DFT results

Compound, Symmetry, System, Functional, Remark, Result
AgCdCuSe4Si, I-4, under uniaxial strain of +2.4% in the [110] direction, HSE, -, calculated Eg 1.29 eV
Cu2HgSe4Si, I-42m, (001) in-plane biaxial strain of -4.5%, GGA-PBEsol, without LO-TO splitting, highest-frequency Γ mode without LO–TO splitting 422 cm-1
SrGaB2S3O3, P1, -, GGA-PBEsol, -, V/N 15.1 Å3/atom
FeNi7, Fm-3m, -, GGA-PBEsol, -, net magnetic moment μ 0.87 μB per atom
InMg2N, R-3m, -, GGA-PBEsol, -, V/N 16.8 Å3/atom
RuSn, P63/mmc, -, HSE, -, V/N 19.4 Å3/atom
AlCdLiTe3, Cm, -, HISS, -, V/N 31.2 Å3/atom
WC-type molybdenum monophosphide, -, (0001) in-plane biaxial strain of +1.5%, GGA-PBEsol, -, phonon-induced electrical resistivity parallel to the basal plane at 300 K 12.25 μΩ cm; phonon-limited resistivity along the c axis at 300 K 8.867 μΩ cm; e-ph coupling constant 0.268; electronic mean free path at T = 300 K 10.48 nm
CN4Nb3Ta2, P-6m2, -, r²SCAN, -, phonon-induced electrical resistivity parallel to the basal plane at 300 K 19.64 μΩ cm; phonon-limited resistivity along the c axis at 300 K 73.03 μΩ cm; e-ph coupling constant 0.264; electronic mean free path at T = 300 K 8.935 nm
AlGa4NSb4, R3m, -, SevenNet-0 (machine-learned potential), -, lowest optical phonon frequency at Γ (imaginary shown as negative) -174.6 cm-1
LaAuSe2, C2/m, -, rMS-RPBEl, -, V/N 32.4 Å3/atom
InLi3Na2O4, C2, -, GGA-PBEsol, -, effective mass of electrons 0.42 mₑ
H4La4S2SeTe, C2/m, (010) in-plane biaxial strain of +0.75%, GGA-PBEsol, -, lowest optical phonon frequency at Γ (imaginary shown as negative) 81.14 cm-1; mean electronic dielectric constant ε∞ 8.509; static refractive index n(0) averaged over directions 2.917
Bi4Hg2SiSn, I-4, -, MACE-MPA-0 (machine-learned potential), -, V/N 38.1 Å3/atom
Cd4SSe3, P3m1, -, r²SCAN, -, V/N 28.0 Å3/atom
Mg7HgO8, R-3m, -, r²SCAN, -, calculated Eg 1.76 eV